Task: estimate the r2SCAN on r2SCAN+rVV10 geometries result for a Si atom (in H2ISi; bonded to 2 H and I, and to As of the surface) of reacted SiH2I2 (split into H2ISi (on As) and I (on In)) on clean In0.5Ga0.5As(110) (adsorbed at an areal density of 0.69/nm²) (remark: the alloy is an ordered stand-in; other products may be lower).
Answer: Si Bader charge (ground state) 2.12 e, final-state Bader charge of Si, including the core-hole charge 0.85 e and number of electrons gained by the adsorbate on core-hole formation from Bader analysis, which overestimates the charge transfer 0.90

Q: What does DD-PBE0 on HSE06 geometries give for a Rh_{Al} center in sapphire (aluminum oxide) (charge -2, spin 1, about C3 symmetry, nucleus: O with 3 Al at 1.78 to 1.91 Å and 1 Rh at 2.27 Å, 2.27 Å from the atom with the most spin, mean of 3 alike)?
A: The isotropic hyperfine parameter a for ¹⁷O is -31.5 MHz, the uniaxial hyperfine constant b of the oxygen-17 nucleus (A∥ = a + 2b) is -5.39 MHz, the e²qQ/h for ¹⁷O is 2.53 MHz and the integrated spin magnetization in the atom's Voronoi volume is 0.061 electrons.